Simulation summary

low quartz (SiO2), pair made of a F interstitial and a H interstitial, total magnetic moment 1 μB for q = +1 and 0 μB for q = 0, metastable configuration at q = 0
functional: HISS
remark: such values missed their lab check
effective vibrational energy ħΩ of the charge +1 state along the +1/0 configuration coordinate: 50 meV
E_rel (q = 0, from the q = +1 geometry): 2.16 eV
mean number of phonons emitted (Huang–Rhys factor) on relaxing in charge state 0 from the charge +1 geometry: 34
effective vibrational energy ħΩ of the charge 0 state along the +1/0 configuration coordinate: 58 meV
0 K emission peak width (FWHM) for capture of a CBM electron by the +1 charge state: 0.88 eV

monoclinic InGaZnO4 (P2/m), Au substituting for Ga, no cation disorder, net spin moment per supercell 1 μB in charge state +1 and 0 μB in charge state 0
functional: r2SCAN
remark: such values missed their lab check
effective vibrational energy ħΩ of the charge +1 state along the +1/0 configuration coordinate: 26 meV
E_rel (q = 0, from the q = +1 geometry): 0.72 eV
mean number of phonons emitted (Huang–Rhys factor) on relaxing in charge state 0 from the charge +1 geometry: 20
effective vibrational energy ħΩ of the charge 0 state along the +1/0 configuration coordinate: 27 meV
0 K emission peak width (FWHM) for capture of a CBM electron by the +1 charge state: 0.42 eV